Simulation summary

a-InGaZnO4, O atom (bonded to 2 In, 1 Ga and 1 Zn; to 1 In, 1 Ga and 1 Zn without the defect; 2.54 Å from the defect) at interstitial H (charge -1; as H on metal; nearest metals Zn at 1.6 Å, Zn at 1.7 Å, In at 3.2 Å, In at 3.2 Å and Ga at 3.3 Å) by r²SCAN (remark: not checked against measurements; a learned potential made the glass; usually not the lowest form at this charge; without the cell's charged background, about 0.2 eV higher per unit of positive charge; with the core hole its sign may differ) => initial-state O 1s core-level shift (CLS) from the mean O binding energy in the defect-free film 0.19 eV, initial-state O 1s core-level binding energy shift relative to the same atom in the defect-free structure 0.14 eV